DFT results

GeSi$_2$O$_6$ [C2], [010]–[100] shear strain: +3% by PET-OMat-S (machine-learned potential) -> lowest optical phonon at the zone centre (negative if imaginary) 120.6 cm⁻¹
Pb$_2$LaTaO$_6$ [R-3] by MACE-MPA-0+D3(BJ) (machine-learned potential) -> lowest optical phonon at the zone centre (negative if imaginary) 19.01 cm⁻¹
anatase TiO$_2$, -2.4% uniaxial deformation along [001] by PET-MAD-S 1.6 (machine-learned potential) -> lowest optical phonon at the zone centre (negative if imaginary) 113.9 cm⁻¹
InGaPAs [P3m1], under biaxial strain of -2.4% in the (0001) plane by GFN1-xTB (tight binding) -> lowest optical phonon at the zone centre (negative if imaginary) 33.87 cm⁻¹
SiGe [R3m] by DFT-r2SCAN -> lowest optical phonon at the zone centre (negative if imaginary) 97.01 cm⁻¹
Eu$_2$OTe [R-3m] by MACE-MPA-0 (machine-learned potential) -> lowest optical phonon at the zone centre (negative if imaginary) 73.17 cm⁻¹
rhombohedral Bi [R-3m], pressure: 4.5 GPa by DFT-PBE -> lowest optical phonon at the zone centre (negative if imaginary) 61.93 cm⁻¹
AuZr$_2$ [I4/mmm] by PET-OMAD-S (machine-learned potential) -> lowest optical phonon at the zone centre (negative if imaginary) 88.06 cm⁻¹
InP, -1.5% uniaxial deformation along [110] by SevenNet-0+D3(BJ) (machine-learned potential) -> lowest optical phonon at the zone centre (negative if imaginary) 278.6 cm⁻¹
Mg$_2$Cd$_2$SeTe$_3$ [Fmm2], under biaxial strain of +2.4% in the (001) plane by DFT-PBEsol -> lowest optical phonon at the zone centre (negative if imaginary) 44.51 cm⁻¹
MoS$_2$, sheet, uniaxial strain ε$_{yy}$ = +1.6%, y in-plane and ⊥ shortest lattice vector by DFT-PBEsol -> lowest optical phonon at the zone centre (negative if imaginary) 282.6 cm⁻¹
β-GaS [P6$_3$/mmc], under biaxial strain of +2% in the (0001) plane by vdW-DF-C09 -> lowest optical phonon at the zone centre (negative if imaginary) 21.05 cm⁻¹
ordered MoS$_{1.5}$Se$_{0.5}$ [P3m1] by MACE-MPA-0+D3(BJ) (machine-learned potential) -> lowest optical phonon at the zone centre (negative if imaginary) 23.14 cm⁻¹
ZrGeO$_4$ [I-4m2] by DFT-r2SCAN -> lowest optical phonon at the zone centre (negative if imaginary) 155.3 cm⁻¹
CoFe$_7$N$_2$ [P4/mmm] by SevenNet-l3i5 (machine-learned potential) -> lowest optical phonon at the zone centre (negative if imaginary) -35.87 cm⁻¹
Cu2O [Pn-3m], +4.5% biaxial strain in the (001) plane, other dimensions held by PET-OMAD-S+D3(BJ) (machine-learned potential) -> lowest optical phonon at the zone centre (negative if imaginary) 18.56 cm⁻¹